{"formula": "BaSn2Te3", "sg": "P-3m1, trigonal", "case": "P3m1 ordered phase, 17% dissimilar pairs", "xc": "DFT-PBEsol", "theoretical band-gap energy [eV]": 0.39}
{"formula": "CoRhNi4Zn2C2", "sg": "I4/mmm", "xc": "DFT-PBEsol", "second-order elastic constant C33 [GPa]": 471.4, "second-order elastic constant C44 [GPa]": 69.63, "Poisson's ratio from the Hill-averaged bulk and shear moduli": 0.330, "isotropic aggregate V_P [km s⁻¹]": 6.354, "shear sound speed (polycrystalline) [km s⁻¹]": 3.202, "elastic Debye temperature θ_D [K]": 485.9}
{"formula": "ZrSn2S2Se4", "sg": "Cm, monoclinic", "case": "at p = 2 GPa", "xc": "ωB97X", "theoretical E_g (direct) [eV]": 5.740}
{"formula": "RaCr2Bi2", "sg": "I4/mmm, tetragonal", "case": "under biaxial strain of +2% in the (110) plane", "xc": "DFT-PBEsol", "cell volume per atom [Å³/atom]": 28.7}
{"formula": "Mn2PdAl3", "sg": "P4/mmm, tetragonal", "case": "AFM stacking of FM (110) layers", "xc": "MS-PBEl", "remark": "doubtful: it includes the strain energy of another functional's geometry", "total energy relative to the ferromagnetically initialized calculation [meV per Mn atom]": 150.2}
{"formula": "Co2Ni2AgAl5", "sg": "P2/m, monoclinic", "xc": "optB88-vdW", "electronic density of states near the Fermi level (within about 0.2 eV) [states/eV per atom]": 0.494}
{"formula": "BaSn2O3", "sg": "C2/c", "case": "at 2 GPa", "xc": "MACE-MPA-0 (machine-learned potential)", "cell volume per atom [Å³/atom]": 21.0}
{"formula": "CClN", "sg": "Pmmn, orthorhombic", "case": "at p = 3 GPa", "xc": "HSE06+D3", "d_max from N to its first coordination shell [Å]": 1.156, "relative change in volume ΔV/V_0 [%]": -21.17}
{"formula": "Mg2Zr2Pt3", "sg": "R-3m, rhombohedral", "xc": "DFT-r2SCAN", "electronic density of states near the Fermi level (within about 0.2 eV) [states/eV per atom]": 0.455}
{"formula": "InGa4P4Sb", "sg": "Imm2, orthorhombic", "case": "under biaxial strain of +2% in the (001) plane", "xc": "DFT-HSE06", "d_max from Sb to its first coordination shell [Å]": 2.728, "relative change in the (001) interplanar spacing [%]": -1.854}
{"formula": "TcCuF6", "sg": "R-3", "xc": "DFT-PBEsol", "remark": "doubtful: the average over energy may be far from the value at the Fermi level itself, and can even change the other way", "electronic density of states near the Fermi level (within about 0.2 eV) [states/eV per atom]": 1.519}
{"formula": "Nb3Co3Ge2Si", "sg": "P-62m, hexagonal", "xc": "DFT-PBEsol", "magnetic moment per atom [μB/atom]": 0.17}
{"formula": "In5Ga2BN8", "sg": "P3m1, trigonal", "xc": "MACE-MPA-0 (machine-learned potential)", "formation energy per atom [eV atom⁻¹]": 0.01}
{"formula": "CdGaAlSe2TeS", "sg": "P1", "xc": "vdW-DF3-opt1", "theoretical E_g (direct) [eV]": 1.379}
{"formula": "Ti3S2Te4", "sg": "P3m1, trigonal", "xc": "rev-vdW-DF2", "formation energy per atom [eV atom⁻¹]": -0.97}
{"formula": "Na2MgCl2Br2", "sg": "Cmmm, orthorhombic", "xc": "DFT-HSE06", "electron band mass [m0]": 0.36}